First-principles data

Within r2SCAN, the (10$\bar{1}$0) Ti$_{4}$SiN$_{2}$ surface (space group P6$_{3}$/mmc, hexagonal) is found to have a surface energy of 1.91 J m⁻². the (10$\bar{1}$7) Y$_{2}$SiTe surface (space group R$\bar{3}$m, rhombohedral) was studied in r2SCAN+rVV10, where its surface energy equals 0.99 J m⁻². the (110) Ta$_{5}$W$_{4}$ surface (space group I4/mmm, tetragonal) was studied in r2SCAN, where its surface energy equals 2.98 J m⁻². Within r2SCAN+rVV10, the (311) Laves phase CsBi$_{2}$ surface (space group Fd$\bar{3}$m, cubic) is found to have a surface energy of 0.32 J m⁻². Within r2SCAN+rVV10, the (102) surface of C6H8N4S (space group P21/c) is found to have a surface energy of 0.18 J m⁻². Within r2SCAN+rVV10, the (111) surface of BaSn3S4 (space group Pm) is found to have a surface energy of 0.46 J m⁻². Within r2SCAN+rVV10, the (010) SiS surface (space group Cmc2$_{1}$, orthorhombic) is found to have a surface energy of 0.13 J m⁻². Within r2SCAN+rVV10, the (10$\bar{1}$7) MgHfO$_{3}$ surface (space group R$\bar{3}$, rhombohedral) is found to have a surface energy of 1.35 J m⁻².